Crystal & Symmetry & Case & Functional & Computed band gap [eV] \\
\hline
SrSc2O4 & Pnma, no. 62 & - & HSE12s & 5.52 \\
PtCl3I & C2/m, no. 12 & +2.4% biaxial strain in the (001) plane, other dimensions held & LC-ωPBE+SOC & 5.92 \\
HfSn2PtS8 & C2/m, no. 12 & +3% biaxial strain in the (100) plane & r²SCAN & 0.82 \\
WTiZr2S8 & C2/m, no. 12 & - & HSE & 0.00 \\
BaMn2Bi2 & I4/mmm & at 0.5 GPa & HISS & 0.81 \\
CdCN2 & R-3m, no. 166 & +4.5% shear strain between [0001] and [11-20] & HSE & 3.54 \\
Ba6ZrO8 & Fm-3m, no. 225 & - & r²SCAN & 3.02 \\
ZrTiSnSe6 & P3m1, no. 156 & - & r2SCAN+rVV10 & 0.27 \\
TiNbC2 & R-3m, no. 166 & - & HSE & 0.00 \\
LiAlO2 & R-3m, no. 166 & - & DD-RSH-CAM & 7.64 \\
Sn4PbGeSi2 & Cm & +3% biaxial strain in the (001) plane & GGA-PBEsol & 0.00 \\
Fr3HF2 & P-3m1, no. 164 & - & r2SCAN+D3(BJ)-ATM & 2.99 \\